Calculated properties

[GAM] WZr₂TiN₄ (Pmm2): formation energy = -0.57 eV per atom
[SCAN+rVV10] PbSi₅ (Imm2): formation energy = 0.17 eV per atom
[SevenNet-l3i5 (machine-learned potential)] BaSn₂O₃ (C2/c): formation energy = -1.79 eV per atom
[HSE] ZnCN₂ (I-42d) (remark: doubtful: it includes the strain energy of another functional's geometry): formation energy = -0.10 eV per atom
[r²SCAN+rVV10] Hf₃TiCN₂ (I4mm): formation energy = -1.45 eV per atom
[PET-OMAD-S (machine-learned potential)] Li₃PS₄ (I-42m): formation energy = -0.95 eV per atom
[AM05] Ga₂SnTe₄ (C2/m) (remark: doubtful: it includes the strain energy of another functional's geometry): formation energy = -0.18 eV per atom
[MACE-MPA-0 (machine-learned potential)] Be₂CdZnS₄ (P3m1): formation energy = -0.79 eV per atom
[r²SCAN] RuCo₃Al₄ (P4/mmm): formation energy = -0.58 eV per atom
[GGA-PBEsol] Ag2CaGeCl6 (R3): formation energy = -1.15 eV per atom
[PET-OMat-S (machine-learned potential)] MgHgZnSe₃ (Pmm2): formation energy = -0.70 eV per atom
[GGA-PBEsol] Ag₄S₃ (I4₁/amd) (remark: doubtful: two programs disagree under PBEsol): formation energy = 0.05 eV per atom
[LAK] Hf₄GeC₂P (P-6m2): formation energy = -1.00 eV per atom
[DFT-LDA] Pt₄Pd₆LiAg (I4/mmm) (remark: doubtful: it includes the strain energy of another functional's geometry): formation energy = -0.07 eV per atom
[HSE] La₄N₂Te₃ (C2/c): formation energy = -1.81 eV per atom
[r²SCAN] AgAlTe₂ (I-42d): formation energy = -0.44 eV per atom